BaAs2O6 [C2/c], uniaxial strain ε = +1.5% along [001]; hybrid DFT (HSE06); longest distance from O to its first shell of neighbours 1.883 Å; mean transverse strain -0.509 %
Cd4OS3 [Pmn2_1], uniaxial strain ε = -3% along [100]; hybrid DFT (HSE06); longest distance from O to its first shell of neighbours 2.224 Å; mean transverse strain 1.068 %
R-Nb2O5 [C2/m], -2% biaxial strain parallel to (010); hybrid DFT (HSE06); longest distance from O to its first shell of neighbours 2.144 Å; strain normal to the (010) plane 1.391 %
C4H10N2O2 [Pnma], +1.6% biaxial strain in the (100) plane; HSE06+D3; longest distance from O to its first shell of neighbours 1.263 Å; strain normal to the (100) plane -1.259 %
WCuO3F2 [P2_1/m], under 4 GPa pressure; DFT (r2SCAN); longest distance from O to its first shell of neighbours 1.896 Å; change in volume -4.351 %
C18H16O4S2 [P2_1/c], under 4 GPa pressure; HSE06+D3; longest distance from O to its first shell of neighbours 1.416 Å; change in volume -17.48 %
LaLuO3 [Pnma], -3.6% biaxial strain in the (100) plane; DFT (r2SCAN); longest distance from O to its first shell of neighbours 2.506 Å; strain normal to the (100) plane 3.258 %
TiSi2O6 [C2], uniaxial strain ε = +2.4% along [010]; DFT (r2SCAN); longest distance from O to its first shell of neighbours 1.809 Å